SnTiCs₄Cl₁₂ (P4/mmm)
functional: GGA-PBEsol
V/N: 29.8 A^3/atom

Mn₁₄Sr₅B₆C₄ (Fmmm)
functional: GGA-PBE
maximum site-projected spin moment: 2.140 μ_B